orthorhombic Y2Au4Zn3 (space group Cmce)
functional: r²SCAN
mean Bader charge (Y): 1.81 e
mean Bader charge (Au): -1.12 e
mean Bader charge (Zn): 0.28 e

LiCdIn2Br5 (space group Cmc21)
functional: r2SCAN+rVV10
band centre from the valence band top (filled shells, Br 4p): -2.99 eV